## InGaSbAs (space group Cc, No. 9)
r²SCAN+SOC results
enthalpy of mixing ΔH_mix from the I-42d end members InGaAs2 and InGaSb2: 14.60 meV atom⁻¹